Simulation summary

Within PET-OMat-S (machine-learned potential), Nb2PdPt (space group I4/mmm) is found to have an elastic constant C44 of 125.5 GPa and a Poisson's ratio (Hill average) of 0.290.
Within r2SCAN, Gd3GaO (space group Pm-3m) (remark: not the ground state) is found to have an elastic constant C44 of 24.53 GPa, a largest spin moment on one atom of 7.113 μB, a Poisson's ratio (Hill average) of 0.331, a longitudinal speed of sound in a polycrystal of 3.720 km/s, a transverse speed of sound in a polycrystal of 1.868 km/s and an elastic Debye temperature of 224.1 K.